Calculated properties

With Boltzmann equation in PET-MAD, on a structure that the potential relaxed and DFT didn't, we obtain for CaIn₂N₂ (R3̄m) (temperature: 300, grain: 20) an average lattice thermal conductivity at 300 K from the Boltzmann transport equation with a machine-learned potential of 12.29 W/(m K), a MLIP-BTE lattice thermal conductivity κ_L in the best-conducting direction at 300 K of 13.51 W/(m K), a MLIP-BTE phonon thermal conductivity at 300 K, minimised over all directions of 9.86 W/(m K), a lattice thermal conductivity anisotropy ratio κ_max/κ_min at 300 K (BTE, machine-learned potential) of 1.37, a κ_L,avg (300 K, isotopically pure, BTE, MLIP) of 12.36 W/(m K) and an avg. phonon linewidth/frequency (300 K, BTE, ML potential) of 1.90 %.

Calculations on MgZrN₂ (P6̄m2) (temperature: 300) with Boltzmann equation in PET-MAD, on a structure that the potential relaxed and DFT didn't yield an average lattice thermal conductivity at 300 K from the Boltzmann transport equation with a machine-learned potential of 43.38 W/(m K), a MLIP-BTE lattice thermal conductivity κ_L in the best-conducting direction at 300 K of 62.14 W/(m K), a MLIP-BTE phonon thermal conductivity at 300 K, minimised over all directions of 34.00 W/(m K), a lattice thermal conductivity anisotropy ratio κ_max/κ_min at 300 K (BTE, machine-learned potential) of 1.83, a κ_L,avg (300 K, isotopically pure, BTE, MLIP) of 45.44 W/(m K) and an avg. phonon linewidth/frequency (300 K, BTE, ML potential) of 1.10 %.

Calculations on ZnGa₃ON₃ (P3m1) (temperature: 300, grain: 20) with Boltzmann equation in PET-MAD, on a structure that the potential relaxed and DFT didn't yield an average lattice thermal conductivity at 300 K from the Boltzmann transport equation with a machine-learned potential of 75.14 W/(m K), a MLIP-BTE lattice thermal conductivity κ_L in the best-conducting direction at 300 K of 86.51 W/(m K), a MLIP-BTE phonon thermal conductivity at 300 K, minimised over all directions of 52.41 W/(m K), a lattice thermal conductivity anisotropy ratio κ_max/κ_min at 300 K (BTE, machine-learned potential) of 1.65, a κ_L,avg (300 K, isotopically pure, BTE, MLIP) of 82.03 W/(m K) and an avg. phonon linewidth/frequency (300 K, BTE, ML potential) of 0.50 %.

With Boltzmann equation in PET-OMat, on a structure that the potential relaxed and DFT didn't, we obtain for CeThO4 (R-3m) (temperature: 300) an average lattice thermal conductivity at 300 K from the Boltzmann transport equation with a machine-learned potential of 8.10 W/(m K), a MLIP-BTE lattice thermal conductivity κ_L in the best-conducting direction at 300 K of 8.21 W/(m K), a MLIP-BTE phonon thermal conductivity at 300 K, minimised over all directions of 8.04 W/(m K), a lattice thermal conductivity anisotropy ratio κ_max/κ_min at 300 K (BTE, machine-learned potential) of 1.02, a κ_L,avg (300 K, isotopically pure, BTE, MLIP) of 8.10 W/(m K) and an avg. phonon linewidth/frequency (300 K, BTE, ML potential) of 2.74 %.

Calculations on lanthanum scandium gallium garnet (Ia3̄d) (temperature: 300) with Boltzmann equation in PET-MAD, on a structure that the potential relaxed and DFT didn't yield an average lattice thermal conductivity at 300 K from the Boltzmann transport equation with a machine-learned potential of 6.72 W/(m K), a MLIP-BTE lattice thermal conductivity κ_L in the best-conducting direction at 300 K of 6.72 W/(m K), a MLIP-BTE phonon thermal conductivity at 300 K, minimised over all directions of 6.72 W/(m K), a lattice thermal conductivity anisotropy ratio κ_max/κ_min at 300 K (BTE, machine-learned potential) of 1.00, a κ_L,avg (300 K, isotopically pure, BTE, MLIP) of 6.73 W/(m K) and an avg. phonon linewidth/frequency (300 K, BTE, ML potential) of 1.51 %.

With Boltzmann equation in PET-MAD, on a structure that the potential relaxed and DFT didn't, we obtain for AgAuInGaTe₃Se (P1) (temperature: 300) an average lattice thermal conductivity at 300 K from the Boltzmann transport equation with a machine-learned potential of 0.42 W/(m K), a MLIP-BTE lattice thermal conductivity κ_L in the best-conducting direction at 300 K of 0.50 W/(m K), a MLIP-BTE phonon thermal conductivity at 300 K, minimised over all directions of 0.36 W/(m K), a lattice thermal conductivity anisotropy ratio κ_max/κ_min at 300 K (BTE, machine-learned potential) of 1.40, a κ_L,avg (300 K, isotopically pure, BTE, MLIP) of 0.43 W/(m K) and an avg. phonon linewidth/frequency (300 K, BTE, ML potential) of 5.50 %.

With Boltzmann equation in PET-OMat, on a structure that the potential relaxed and DFT didn't, we obtain for Mg₃Ni₂Mn₃O₈ (R3̄m) (temperature: 300) (remark: without scattering by spins) an average lattice thermal conductivity at 300 K from the Boltzmann transport equation with a machine-learned potential of 9.94 W/(m K), a MLIP-BTE lattice thermal conductivity κ_L in the best-conducting direction at 300 K of 10.03 W/(m K), a MLIP-BTE phonon thermal conductivity at 300 K, minimised over all directions of 9.74 W/(m K), a lattice thermal conductivity anisotropy ratio κ_max/κ_min at 300 K (BTE, machine-learned potential) of 1.03, a κ_L,avg (300 K, isotopically pure, BTE, MLIP) of 10.03 W/(m K) and a BTE-calculated a-axis lattice thermal conductivity κ_L at T = 300 K using a machine learning potential (MLP) of 10.03 W/(m K).

With Boltzmann equation in PET-OMat, on a structure that the potential relaxed and DFT didn't, we obtain for KNaNi₂O₄ (P1) (temperature: 300) an average lattice thermal conductivity at 300 K from the Boltzmann transport equation with a machine-learned potential of 1.77 W/(m K), a MLIP-BTE lattice thermal conductivity κ_L in the best-conducting direction at 300 K of 3.67 W/(m K), a MLIP-BTE phonon thermal conductivity at 300 K, minimised over all directions of 0.51 W/(m K), a lattice thermal conductivity anisotropy ratio κ_max/κ_min at 300 K (BTE, machine-learned potential) of 7.24, a κ_L,avg (300 K, isotopically pure, BTE, MLIP) of 1.78 W/(m K) and an avg. phonon linewidth/frequency (300 K, BTE, ML potential) of 3.90 %.

With Boltzmann equation in PET-OMat, on a structure that the potential relaxed and DFT didn't, we obtain for GeV₂O₆ (C2/m) (temperature: 300) (remark: without scattering by spins) an average lattice thermal conductivity at 300 K from the Boltzmann transport equation with a machine-learned potential of 15.43 W/(m K), a MLIP-BTE lattice thermal conductivity κ_L in the best-conducting direction at 300 K of 22.21 W/(m K), a MLIP-BTE phonon thermal conductivity at 300 K, minimised over all directions of 11.20 W/(m K), a lattice thermal conductivity anisotropy ratio κ_max/κ_min at 300 K (BTE, machine-learned potential) of 1.98, a κ_L,avg (300 K, isotopically pure, BTE, MLIP) of 15.56 W/(m K) and a BTE-calculated a-axis lattice thermal conductivity κ_L at T = 300 K using a machine learning potential (MLP) of 12.42 W/(m K).

Calculations on MgZr₇O₁₅ (P1̄) (temperature: 300) with Boltzmann equation in PET-MAD, on a structure that the potential relaxed and DFT didn't yield an average lattice thermal conductivity at 300 K from the Boltzmann transport equation with a machine-learned potential of 1.82 W/(m K), a MLIP-BTE lattice thermal conductivity κ_L in the best-conducting direction at 300 K of 2.00 W/(m K), a MLIP-BTE phonon thermal conductivity at 300 K, minimised over all directions of 1.62 W/(m K), a lattice thermal conductivity anisotropy ratio κ_max/κ_min at 300 K (BTE, machine-learned potential) of 1.23, a κ_L,avg (300 K, isotopically pure, BTE, MLIP) of 1.82 W/(m K) and an avg. phonon linewidth/frequency (300 K, BTE, ML potential) of 5.93 %.

Calculations on La3BiThO4Te (P4mm) (temperature: 300) with Boltzmann equation in PET-MAD, on a structure that the potential relaxed and DFT didn't yield an average lattice thermal conductivity at 300 K from the Boltzmann transport equation with a machine-learned potential of 6.76 W/(m K), a MLIP-BTE lattice thermal conductivity κ_L in the best-conducting direction at 300 K of 9.15 W/(m K), a MLIP-BTE phonon thermal conductivity at 300 K, minimised over all directions of 1.98 W/(m K), a lattice thermal conductivity anisotropy ratio κ_max/κ_min at 300 K (BTE, machine-learned potential) of 4.63, a κ_L,avg (300 K, isotopically pure, BTE, MLIP) of 6.83 W/(m K) and an avg. phonon linewidth/frequency (300 K, BTE, ML potential) of 1.21 %.

Calculations on SiPS (Pbam) (temperature: 300) with Boltzmann equation in PET-MAD, on a structure that the potential relaxed and DFT didn't yield an average lattice thermal conductivity at 300 K from the Boltzmann transport equation with a machine-learned potential of 22.46 W/(m K), a MLIP-BTE lattice thermal conductivity κ_L in the best-conducting direction at 300 K of 39.70 W/(m K), a MLIP-BTE phonon thermal conductivity at 300 K, minimised over all directions of 13.38 W/(m K), a lattice thermal conductivity anisotropy ratio κ_max/κ_min at 300 K (BTE, machine-learned potential) of 2.97, a κ_L,avg (300 K, isotopically pure, BTE, MLIP) of 22.86 W/(m K) and an avg. phonon linewidth/frequency (300 K, BTE, ML potential) of 0.60 %.

With Boltzmann equation in PET-MAD, on a structure that the potential relaxed and DFT didn't, we obtain for IrPTe (Pmn2₁) (temperature: 300) an average lattice thermal conductivity at 300 K from the Boltzmann transport equation with a machine-learned potential of 38.04 W/(m K), a MLIP-BTE lattice thermal conductivity κ_L in the best-conducting direction at 300 K of 45.51 W/(m K), a MLIP-BTE phonon thermal conductivity at 300 K, minimised over all directions of 30.78 W/(m K), a lattice thermal conductivity anisotropy ratio κ_max/κ_min at 300 K (BTE, machine-learned potential) of 1.48, a κ_L,avg (300 K, isotopically pure, BTE, MLIP) of 40.23 W/(m K) and an avg. phonon linewidth/frequency (300 K, BTE, ML potential) of 0.24 %.

With Boltzmann equation in PET-MAD, on a structure that the potential relaxed and DFT didn't, we obtain for Be₅SeS₄ (I4̄) (temperature: 300) an average lattice thermal conductivity at 300 K from the Boltzmann transport equation with a machine-learned potential of 59.45 W/(m K), a MLIP-BTE lattice thermal conductivity κ_L in the best-conducting direction at 300 K of 60.65 W/(m K), a MLIP-BTE phonon thermal conductivity at 300 K, minimised over all directions of 57.06 W/(m K), a lattice thermal conductivity anisotropy ratio κ_max/κ_min at 300 K (BTE, machine-learned potential) of 1.06, a κ_L,avg (300 K, isotopically pure, BTE, MLIP) of 69.21 W/(m K) and an avg. phonon linewidth/frequency (300 K, BTE, ML potential) of 0.30 %.

Calculations on Tl2In10Sn3Te19 (C2) (temperature: 300) with Boltzmann equation in PET-MAD, on a structure that the potential relaxed and DFT didn't yield an average lattice thermal conductivity at 300 K from the Boltzmann transport equation with a machine-learned potential of 0.21 W/(m K), a MLIP-BTE lattice thermal conductivity κ_L in the best-conducting direction at 300 K of 0.24 W/(m K), a MLIP-BTE phonon thermal conductivity at 300 K, minimised over all directions of 0.17 W/(m K), a lattice thermal conductivity anisotropy ratio κ_max/κ_min at 300 K (BTE, machine-learned potential) of 1.40, a κ_L,avg (300 K, isotopically pure, BTE, MLIP) of 0.21 W/(m K) and an avg. phonon linewidth/frequency (300 K, BTE, ML potential) of 3.37 %.

Calculations on Y2O2Te (I4/mmm) (temperature: 300) with Boltzmann equation in PET-MAD, on a structure that the potential relaxed and DFT didn't yield an average lattice thermal conductivity at 300 K from the Boltzmann transport equation with a machine-learned potential of 10.92 W/(m K), a MLIP-BTE lattice thermal conductivity κ_L in the best-conducting direction at 300 K of 13.84 W/(m K), a MLIP-BTE phonon thermal conductivity at 300 K, minimised over all directions of 5.06 W/(m K), a lattice thermal conductivity anisotropy ratio κ_max/κ_min at 300 K (BTE, machine-learned potential) of 2.74, a κ_L,avg (300 K, isotopically pure, BTE, MLIP) of 11.11 W/(m K) and an avg. phonon linewidth/frequency (300 K, BTE, ML potential) of 1.37 %.